Simulation summary

rhombohedral RuCo (space group R-3m) was studied in WC (remark: not the ground state), where its density of electronic states g(E) within roughly 0.2 eV on either side of the Fermi level equals 1.386 states/eV per atom, its average electron speed at the Fermi level equals 4.045 10⁵ m/s, its spin polarization ratio near the Fermi energy equals -4.93 % and its maximum site-projected spin moment equals 0.879 μ_B.